crystal & symmetry & case & functional & remark & conduction-band effective mass [mₑ] \\
\hline
SrAgTeBr & P4/nmm & on the lattice of SrAgTeCl & HSE06 & doubtful: two programs disagree under PBEsol & 0.21 \\
trigonal Nb3TeCl7 & P3m1 & - & rev-vdW-DF2 & - & 1.86 \\